| Formula | Case | Method | Remark | Sb 3d5/2 BE shift from Sb with 3 bonded H neighbors in SbH$_{3}$ vapor [eV] |
|---|---|---|---|---|
| gaseous triethylantimony (SbEt3) | Sb atom (bonded to 3 C), isolated gas-phase molecule | RPBE ΔSCF on r²SCAN+rVV10 geometries | its lab check passed, but lacked some of these elements | -1.61 |